Calculated properties

In2Ge2Ga2Te5Se [Amm2]; HISS (remark: doubtful: the cell and its end members may not have kept one structure); energy of mixing from InGeGaTe3 and InGeGaSe3 in the I4mm structure 12.82 meV/atom
ordered InGaGeTe0.5Se2.5 [Amm2]; PBEsol (remark: doubtful: the cell and its end members may not have kept one structure); energy of mixing from InGeGaTe3 and InGeGaSe3 in the I4mm structure -3.321 meV/atom